We ran HSE06 on NaAlGeO4 in I-4 and found that its theoretical band gap is 5.92 eV.
When LaNaSe2 in C2/m is calculated with r²SCAN+rVV10, the shear modulus is 24 GPa and the Young's modulus is 60 GPa.
When YZrRe2Os2 in C2/m is calculated with r2SCAN, the density is 14.66 g/cm³, the energy above competing phases is -3 meV/atom, the cohesive energy is 7.23 eV/atom and the states at Fermi level is 0.64 per eV per atom.
We ran r²SCAN+rVV10 on Nb2S4SnTl in P-3m1 and found that its formation energy is -0.98 eV per atom.
When FeGeMn in P-3m1 is calculated with r2SCAN, the shear modulus is 56 GPa and the Young's modulus is 141 GPa.
We ran r²SCAN+rVV10 on AlGdS24Sc22Te12 in Pm (remark: the magnetic order is undecided) and found that its largest atomic moment is 6.95 μB, its magnetisation is 0.05 T and its lead of parallel spins over the best other order is 0.0 meV per magnetic atom.
We ran r2SCAN on ordered Ga0.2Al0.8P in Cmc21 and found that its shear modulus is 51 GPa and its Young's modulus is 129 GPa.
When O2Ti-OI in Pbca is calculated with r2SCAN, the shear modulus is 111 GPa and the Young's modulus is 287 GPa. In experiments on O2Ti (phase not stated), the Young's modulus is 283 GPa (298 K, isotropic average from single-crystal elastic constants). In experiments on O2Ti (tetragonal), the shear modulus is 113 GPa (polycrystal, 293 K).
When Ba5Nb2O11 in Cmcm is calculated with r2SCAN, the volume is 16.1 Å³ per atom.
When N2TaTi in R3m is calculated with r2SCAN, the volume is 10.2 Å³ per atom.
We ran r2SCAN on AgInMg2Te4 in P-42m and found that its bulk modulus is 39 GPa.
We ran r2SCAN on AlO in P63/mmc and found that its magnetic moment is 0.00 μB per atom.
We ran r2SCAN on the (001) face of CsN8O4Zr10 in P2/m and found that its work function is 1.83 eV.
We ran HSE06, as a correction to r²SCAN+rVV10 on the (001) face of Cs2Cu2GeO6Ti in Cm (remark: a learned potential puts a cut that couldn't be used 0.14 J/m² lower) and found that its ionisation energy by HSE06 is 5.20 eV and its electron affinity by HSE06 at the most stable face is 1.69 eV.
When the (211) face of HfPd in Pm-3m is calculated with r2SCAN, the work function is 3.79 eV.
When B(C) in graphane (CH) in P-3m1 is calculated with r²SCAN+rVV10, against HSE06's band edges, the defect's donor level, below the conduction-band bottom is 4.28 eV, the defect's acceptor level, above the valence-band top is 1.72 eV, the defect's deepest level, from the nearer band edge is 1.72 eV, the peak energy of the acceptor's emission is 2.67 eV and the defect's classical barrier to capture is 4.13 eV.